Within RPBE, KAgAlF<sub>5</sub> [Pmmm, No. 47] is found to have a theoretical band gap of 3.3 eV.

Within HSE06+D3(BJ), Al<sub>3</sub>InSb<sub>2</sub>As<sub>2</sub> [Cmm2, No. 35] is found to have a theoretical band gap of 1.1 eV.